Calculations on the reaction Si-CH3 + HF → Si-F + CH4 of one molecule with one Si-CH3 bond in organosilicate glass (SiCOH) with one methyl group to three Si (modelled as Si30C10O55H30) (at one 1.83 Å bond picked as typical, with the attacked Si bonded to 3 O and 1 C, and the leaving C to 3 H and 1 Si at angles of 110°, 111° and 112° to the bond, at the transition state) with r2SCAN+rVV10 (remark: the glass is a bond-switching model) yield a Bader charge on the attacked Si atom of 3.22 e, a Bader effective charge of the departing C atom of -0.71 e, a Bader charge q of the F from the incoming molecule of -0.80 e and a partial charge (Bader) on the transferred H of 0.47 e.
With r2SCAN+rVV10, we obtain for the reaction Si-N + H2O → Si-OH + H-N of one molecule with one Si-N bond in hydrogenated amorphous silicon nitride (SiN:H) with 20% H (modelled as Si44N62H26) (at one 1.79 Å bond picked for a low transition state and for a low product, with the attacked Si bonded to 1 H and 3 N, and the leaving N to 1 H and 2 Si at angles of 109° and 136° to the bond, in the product) (remark: the glass is a bond-switching model) a Bader charge on the attacked Si atom of 3.04 e, a Bader effective charge of the departing N atom of -1.60 e, a Bader charge q of the O from the incoming molecule of -1.48 e and a partial charge (Bader) on the transferred H of 0.45 e.
Calculations on the reaction Si-O + H2 → Si-H + H-O of one molecule with one Si-O bond in amorphous SiO2 with one OH group per six Si atoms (Si36O75H6 model) (at one 1.61 Å bond picked as typical, with the attacked Si bonded to 4 O, and the leaving O to 2 Si at an angle of 157° to the bond, in the product) with r2SCAN+rVV10 (remark: the glass is a bond-switching model) yield a Bader charge on the attacked Si atom of 3.12 e, a Bader effective charge of the departing O atom of -1.45 e, a partial charge (Bader) on the attacking H of the molecule of -0.65 e and a partial charge (Bader) on the transferred H of 0.65 e.
Calculations on the reaction Si-Si + HF → Si-F + H-Si of one molecule with one Si-Si bond in hydrogenated amorphous silicon, with 10% H (modelled as H12Si108) (at one 2.49 Å bond picked for a low transition state, with the attacked Si bonded to 4 Si, and the leaving Si to 4 Si at angles of 82°, 111° and 132° to the bond, at the transition state) with r2SCAN+rVV10 (remark: a learned potential made the glass; other bonds change too; the highest of 2 saddles) yield a Bader charge on the attacked Si atom of 0.05 e, a Bader effective charge of the departing Si atom of -0.02 e, a Bader charge q of the F from the incoming molecule of -0.78 e and a partial charge (Bader) on the transferred H of -0.13 e.